Simulation summary

| compound | case | functional | remark | result |
|---|---|---|---|---|
| benzotriazole adsorbed on β-Si3N4(0001) with 6.0 F and 6.0 NH per nm² | molecular adsorption, coverage 0.67 nm⁻² | RPBE-D3//r²SCAN+rVV10 | not checked against measurements | adsorbate binding energy E_b (more negative = stronger binding) -0.59 eV |
| monoclinic (P21/c) HfO2 with Nd on 6.25% of the cation sites and compensating vacancies on 1.56% of the O sites | clamped to the polar phase's (001) plane at -2% biaxial strain, in its own lowest orientation, one quasi-random Hf30Nd2O63 cell | r²SCAN+rVV10 | - | cell volume per cation 33.69 Å3; σ_in-plane, mean (+ tensile, − compressive) -9.5 GPa |
| amorphous SiO2 on rutile SnO2(101) | Sn atom (bonded to 6 O at 2.05 to 2.08 Å; 6.5 Å into the rutile SnO2 from the interface) in a stack | DFT-HSE06 | one small model of the interface | q_IAO(Sn) in the ground state 1.77 e |
| gaseous ZnEt(NHtBu) | name: (tert-butylamido)(ethyl)zinc | ωB97X-D3(BJ) | - | E_ZPE 5.522 eV |